r2SCAN+rVV10 predicts that tetrakis(dimethylamido)hafnium adsorbed on a full inhibitor layer of acetic acid (bound by AcOH + OH* → C2H3O2* + H2O; 6.7 per nm²), less one molecule per cell, on amorphous HfO2 with 6.7 OH per nm² (1.19 nm² cell) (remark: not checked against measurements; one patch of a glass that a learned potential made) has an adsorption energy of the intact molecule, negative when bound of -1.18 eV.